c-silicon, Sn-C pair (Sn_Si–C_i), charge +1, spin 1/2, about Cs symmetry, nucleus: Si with 1 C at 1.83 Å, 3 Si at 2.33 to 2.65 Å and 1 Sn at 2.70 Å, 1.83 Å from the atom with the most spin; DD-PBE0 on HSE06 geometries (remark: sensitive to the k-mesh; rough, as it's sensitive to the k-mesh; the isotropic part lacks core polarization); Si-29 contact hyperfine constant: 29.6 MHz; A_dip(²⁹Si) (A∥ = A_iso + 2A_dip): -0.42 MHz
zinc-blende GeSi, F in an interstitial position, an ordered alloy, charge 0, spin 1/2, about Cs symmetry, nucleus: Si with 4 Ge at 2.40 to 2.41 Å, 5.99 Å from the atom with the most spin, mean of 6 alike; PBEsol on HSE06 geometries (remark: this charge is never the stable one; the isotropic part lacks core polarization); Si-29 contact hyperfine constant: -11.5 MHz; A_dip(²⁹Si) (A∥ = A_iso + 2A_dip): -0.46 MHz
sinoite (disilicon dinitride oxide), B-vacancy pair (B_Si–Vac_O), charge 0, spin 1/2, about C1 symmetry, nucleus: Si with 3 N at 1.73 to 1.74 Å, with the most spin; DD-PBE0 on HSE06 geometries (remark: the isotropic part lacks core polarization); Si-29 contact hyperfine constant: -875 MHz; A_dip(²⁹Si) (A∥ = A_iso + 2A_dip): -58.9 MHz
β-silicon nitride (P63/m), Mg-O pair (Mg_Si–O_N), charge +1, spin 1, on the N site with 3 Si at a mean 1.74 Å, about C1 symmetry, nucleus: Si with 4 N at 1.72 to 1.74 Å, 4.11 Å from the atom with the most spin, mean of 2 alike; r2SCAN on HSE06 geometries (remark: the isotropic part lacks core polarization); Si-29 contact hyperfine constant: 12.2 MHz; A_dip(²⁹Si) (A∥ = A_iso + 2A_dip): 0.13 MHz
4H-silicon carbide (P63mc), C-H pair (C_Si–H_i), 4H polytype, charge 0, spin 1/2, on the hexagonal site of Si, about Cs symmetry, nucleus: Si with 4 C at 1.88 to 1.90 Å, 2.62 Å from the atom with the most spin, mean of 2 alike; r2SCAN on HSE06 geometries (remark: the isotropic part lacks core polarization); Si-29 contact hyperfine constant: -64.6 MHz; A_dip(²⁹Si) (A∥ = A_iso + 2A_dip): -3.60 MHz
alpha-quartz SiO2 (P3221), vacancy of O next to a vacancy of O, charge +1, spin 1/2, about C1 symmetry, nucleus: Si with 4 O at 1.61 to 1.62 Å, 3.07 Å from the atom with the most spin; PBEsol on HSE06 geometries (remark: this charge is never the stable one; the isotropic part lacks core polarization); Si-29 contact hyperfine constant: -26.7 MHz; A_dip(²⁹Si) (A∥ = A_iso + 2A_dip): -1.87 MHz
hafnon (hafnium silicate), H-H pair (H_i–H_i), charge -1, spin 1/2, about C2 symmetry, nucleus: Si with 2 H at 1.58 Å and 4 O at 1.70 to 1.74 Å, 1.58 Å from the atom with the most spin; PBEsol on HSE06 geometries (remark: this charge is never the stable one; the isotropic part lacks core polarization); Si-29 contact hyperfine constant: 11.0 MHz; A_dip(²⁹Si) (A∥ = A_iso + 2A_dip): -13.4 MHz